DFT results

According to r2SCAN+rVV10, CsHBrCl in Ima2 has a mh* (∥ c) of 1.4 m₀, a m*h,b of 1.9 m₀ and a hole effective mass along the a axis of 18 m₀. According to r2SCAN+rVV10, RuO4 in C2/c has an electron m* (∥ b) of 2.0 m₀, a me* at 22° from c of 2.5 m₀ and an effective mass of electrons at an angle of 22° to the normal of the (100) plane of 3.9 m₀.